DFT results

one W atom on free-standing graphene with a six-atom hole (one ring) whose 6 rim atoms each carry one F, at the transition state for passing through
functional: r2SCAN+rVV10
remark: the highest hop lies on one face, not in the crossing
magnitude of z relative to the sheet midplane: 1.90 angstrom
Bader partial charge of tungsten: 0.97 e
local magnetic moment on the W atom from Hirshfeld partitioning: 3.27 μ_B
N↑ − N↓: 4 μ_B
shortest W–C distance d_min: 2.03 angstrom
shortest W–F distance d_min: 2.11 angstrom

single-atom Mo on a free-standing graphene monolayer with a C divacancy, where it lands
functional: r2SCAN+rVV10
remark: this method missed its lab check
magnitude of z relative to the sheet midplane: 0.95 angstrom

one Ga atom on free-standing monolayer 1H-TaS2 with two S vacancies, one in each face and as close as they can be, where it lands
functional: rev-vdW-DF2
remark: the same calculation in r2SCAN+rVV10 missed its lab check
magnitude of z relative to the sheet midplane: 2.24 angstrom

single Cs atom on freestanding 1H-MoS2 monolayer with two adjacent S column vacancies (four S atoms missing), at the transition state for passing through
functional: r2SCAN+rVV10
magnitude of z relative to the sheet midplane: 0.00 angstrom
Bader partial charge of cesium: 0.66 e
local magnetic moment on the Cs atom from Hirshfeld partitioning: 0.01 μ_B
N↑ − N↓: 1 μ_B
shortest Cs–Mo distance d_min: 2.69 angstrom
shortest Cs–S distance d_min: 3.21 angstrom

Cu adatom on free-standing monovacancy graphene (one C atom missing), at the transition state for passing through
functional: r2SCAN+rVV10
magnitude of z relative to the sheet midplane: 0.00 angstrom
Bader partial charge of copper: 0.70 e
local magnetic moment on the Cu atom from Hirshfeld partitioning: 0.06 μ_B
N↑ − N↓: 1 μ_B
shortest Cu–C distance d_min: 1.72 angstrom
structural deformation energy of the sheet: 1.81 eV

single Ti atom on freestanding pristine monolayer 1H-NbS2, at the transition state for passing through
functional: rev-vdW-DF2
magnitude of z relative to the sheet midplane: 0.96 angstrom
Bader partial charge of titanium: 1.45 e
local magnetic moment on the Ti atom from Hirshfeld partitioning: 0.00 μ_B
N↑ − N↓: 0 μ_B
shortest Ti–S distance d_min: 2.24 angstrom
shortest Ti–Nb distance d_min: 2.67 angstrom

Cd adatom on free-standing monovacancy graphene (one C atom missing), at the transition state for passing through
functional: r2SCAN+rVV10
magnitude of z relative to the sheet midplane: 0.06 angstrom
Bader partial charge of cadmium: 0.88 e
local magnetic moment on the Cd atom from Hirshfeld partitioning: 0.24 μ_B
N↑ − N↓: 2 μ_B
shortest Cd–C distance d_min: 1.92 angstrom
structural deformation energy of the sheet: 3.69 eV

one Cu atom on free-standing pristine monolayer MoS2 in the 1H phase, under 4% biaxial tension, where it lands
functional: r2SCAN+rVV10
remark: this method missed its lab check
magnitude of z relative to the sheet midplane: 2.60 angstrom

one Cr atom on free-standing single-layer h-BN with one missing B atom, under 4% biaxial tensile strain, where it lands
functional: r2SCAN+rVV10
remark: this method missed its lab check
magnitude of z relative to the sheet midplane: 0.76 angstrom

one Cs atom on free-standing graphene with a hexavacancy (one ring removed), where it lands
functional: r2SCAN+rVV10
remark: this method missed its lab check
magnitude of z relative to the sheet midplane: 1.68 angstrom

single Cr atom on free-standing monolayer 1H-WSe2 with a V_WSe6 vacancy complex (one W and its six Se neighbours missing), where it lands
functional: r2SCAN+rVV10
remark: this method missed its lab check
magnitude of z relative to the sheet midplane: 0.00 angstrom

one Cr atom on free-standing monolayer 1H-MoS2 with two S vacancies, one in each face and as close as they can be, where it lands
functional: r2SCAN+rVV10
remark: this method missed its lab check
magnitude of z relative to the sheet midplane: 2.16 angstrom

isolated Mg atom on free-standing monolayer h-BN with a four-atom hole (one N and its 3 neighbours) passivated by one H on each of its 6 rim atoms, at the transition state for passing through
functional: r2SCAN+rVV10
magnitude of z relative to the sheet midplane: 0.00 angstrom
Bader partial charge of magnesium: 0.51 e
local magnetic moment on the Mg atom from Hirshfeld partitioning: 0.00 μ_B
N↑ − N↓: 0 μ_B
shortest Mg–N distance d_min: 2.23 angstrom
structural deformation energy of the sheet: 0.91 eV

single Ru atom on free-standing monolayer 1H-MoSe2 with a V_MoSe6 vacancy complex (one Mo and its six Se neighbours missing), at the transition state for passing through
functional: r2SCAN+rVV10
magnitude of z relative to the sheet midplane: 0.00 angstrom
Bader partial charge of ruthenium: -0.03 e
local magnetic moment on the Ru atom from Hirshfeld partitioning: 1.91 μ_B
N↑ − N↓: 0 μ_B
shortest Ru–Mo distance d_min: 2.51 angstrom
shortest Ru–Se distance d_min: 2.78 angstrom

single In atom on defective monolayer h-BN (free-standing, single B vacancy), at the transition state for passing through
functional: r2SCAN+rVV10
magnitude of z relative to the sheet midplane: 0.12 angstrom
Bader partial charge of indium: 1.61 e
local magnetic moment on the In atom from Hirshfeld partitioning: 0.00 μ_B
N↑ − N↓: 0 μ_B
shortest In–N distance d_min: 1.94 angstrom
structural deformation energy of the sheet: 1.46 eV

Na single atom + V_S(top) + V_S(bottom), nearest pair, in free-standing 1T-TiS2 monolayer, at the transition state for passing through
functional: r2SCAN+rVV10
magnitude of z relative to the sheet midplane: 0.73 angstrom
Bader partial charge of sodium: 0.86 e
local magnetic moment on the Na atom from Hirshfeld partitioning: 0.00 μ_B
N↑ − N↓: 3 μ_B
shortest Na–S distance d_min: 2.80 angstrom
shortest Na–Ti distance d_min: 2.93 angstrom

isolated Na atom on free-standing monolayer 1H-MoS2 with one Nb-for-Mo substitution, where it lands
functional: r2SCAN+rVV10
remark: this method missed its lab check
magnitude of z relative to the sheet midplane: 3.56 angstrom

Au adatom on free-standing monovacancy graphene (one C atom missing), at the transition state for passing through
functional: r2SCAN+rVV10
magnitude of z relative to the sheet midplane: 0.00 angstrom
Bader partial charge of gold: 0.47 e
local magnetic moment on the Au atom from Hirshfeld partitioning: 0.10 μ_B
N↑ − N↓: 1 μ_B
shortest Au–C distance d_min: 1.86 angstrom
structural deformation energy of the sheet: 3.21 eV

one Mn atom on substrate-free monolayer 1H-TaS2 with one vacant Ta site, where it lands
functional: rev-vdW-DF2
remark: the same calculation in r2SCAN+rVV10 missed its lab check
magnitude of z relative to the sheet midplane: 0.00 angstrom

lone Pd adatom on a suspended 1H-MoS2 sheet, one layer thick, where the three S columns around one ring are vacant, where it lands
functional: r2SCAN+rVV10
remark: this method missed its lab check
magnitude of z relative to the sheet midplane: 1.73 angstrom

isolated V atom on a suspended pristine GaS monolayer, at the transition state for passing through
functional: r2SCAN+rVV10
magnitude of z relative to the sheet midplane: 1.48 angstrom
Bader partial charge of vanadium: 1.01 e
local magnetic moment on the V atom from Hirshfeld partitioning: 2.36 μ_B
N↑ − N↓: 3 μ_B
shortest V–S distance d_min: 2.36 angstrom
shortest V–Ga distance d_min: 2.37 angstrom

lone Ir atom on substrate-free pristine single-layer graphene, where it lands
functional: r2SCAN+rVV10
remark: this method missed its lab check
magnitude of z relative to the sheet midplane: 2.06 angstrom

W adatom on free-standing 1H-phase MoS2 monolayer under 4% biaxial tension with a top-face and a bottom-face S vacancy placed as close as possible, at the transition state for passing through
functional: r2SCAN+rVV10
magnitude of z relative to the sheet midplane: 0.00 angstrom
Bader partial charge of tungsten: 0.18 e
local magnetic moment on the W atom from Hirshfeld partitioning: 0.24 μ_B
N↑ − N↓: 2 μ_B
shortest W–Mo distance d_min: 2.35 angstrom
structural deformation energy of the sheet: 1.83 eV

one Au atom on free-standing monolayer 1T-HfSe2 with two Se vacancies, one in each face and as close as they can be, where it lands
functional: r2SCAN+rVV10
remark: this method missed its lab check
magnitude of z relative to the sheet midplane: 1.43 angstrom

one Li atom on free-standing monolayer 1H-MoS2 with two neighbouring empty S columns, where it lands
functional: r2SCAN+rVV10
remark: this method missed its lab check
magnitude of z relative to the sheet midplane: 2.60 angstrom

one K atom on free-standing pristine hexagonal bilayer SiO2, where it lands
functional: r2SCAN+rVV10
remark: this method missed its lab check
magnitude of z relative to the sheet midplane: 3.55 angstrom

Pt single atom + V_S(top) + V_S(bottom), nearest pair, in free-standing 1T-HfS2 monolayer, where it lands
functional: r2SCAN+rVV10
remark: this method missed its lab check
magnitude of z relative to the sheet midplane: 1.51 angstrom

single K adatom on a free-standing pristine 1T-TiS2 monolayer, at the transition state for passing through
functional: r2SCAN+rVV10
magnitude of z relative to the sheet midplane: 0.01 angstrom
Bader partial charge of potassium: 0.73 e
local magnetic moment on the K atom from Hirshfeld partitioning: 0.01 μ_B
N↑ − N↓: 1 μ_B
shortest K–Ti distance d_min: 2.72 angstrom
shortest K–S distance d_min: 2.74 angstrom

isolated Ti atom on substrate-free 1H-MoTe2 single layer with a through-thickness Te divacancy, one Te atom missing from each face at the same lateral site, at the transition state for passing through
functional: r2SCAN+rVV10
magnitude of z relative to the sheet midplane: 1.52 angstrom
Bader partial charge of titanium: 1.17 e
local magnetic moment on the Ti atom from Hirshfeld partitioning: 0.22 μ_B
N↑ − N↓: 2 μ_B
shortest Ti–Mo distance d_min: 2.40 angstrom
shortest Ti–Te distance d_min: 2.69 angstrom

one He atom on defective freestanding ML h-BN (single V_B), at the transition state for passing through
functional: r2SCAN+rVV10
separation from the middle plane of the host sheet: 0.08 angstrom
radial distance from the surface normal through the defect centre: 0.13 angstrom
AIM atomic charge q(He): -0.01 e
shortest distance between the guest He and the N atoms of the sheet: 1.86 angstrom
pore expansion (mean in-plane displacement of the nearest atoms away from the guest): 0.15 angstrom
maximum displacement of the membrane atoms: 0.90 angstrom

single Co atom on free-standing monolayer 1H-WS2 with a V_WS6 vacancy complex (one W and its six S neighbours missing), where it lands
functional: r2SCAN+rVV10
remark: this method missed its lab check
magnitude of z relative to the sheet midplane: 0.00 angstrom

single Pt atom on freestanding pristine monolayer 1H-NbS2, at its deepest site
functional: rev-vdW-DF2
magnitude of z relative to the sheet midplane: 1.55 angstrom
Bader partial charge of platinum: -0.22 e
local magnetic moment on the Pt atom from Hirshfeld partitioning: 0.00 μ_B
N↑ − N↓: 0 μ_B
shortest Pt–S distance d_min: 2.27 angstrom
shortest Pt–Nb distance d_min: 2.47 angstrom